DFT results

PBEsol predicts that a (0001)-oriented Co₃Si surface (P6₃/mmc) (7.9 Å film) has an electronic density of states near the Fermi level (within about 0.2 eV) of 1.337 states/eV per atom, a degree of spin polarisation around E_F of -71.56 % and a maximum site-projected spin moment of 1.383 μ_B.